Task: estimate the rev-vdW-DF2 result for one Si atom filling a single Ti vacancy 1.3 Å beneath the Al-terminated (110) facet of Al3Ti (Si relaxes off the site).
Answer: vertical position of Si above the clean surface's outermost atoms -0.19 Å, off-center displacement of Si 1.06 Å, shortest Si–Al distance 2.67 Å, q_Bader(Si) -1.38 e and maximum displacement of the host atoms 0.18 Å

Task: estimate the rev-vdW-DF2 result for the Si in-diffusion saddle point for the mixed Al–Sc termination of Al3Sc(111) (1.1 Si atoms/nm², between its most stable site on the surface and that up to 2.15 Å deep) (remark: the saddle leads to a state with a displaced host atom).
Answer: vertical position of Si above the clean surface's outermost atoms 1.14 Å, shortest Si–Al distance 2.40 Å and q_Bader(Si) -1.60 e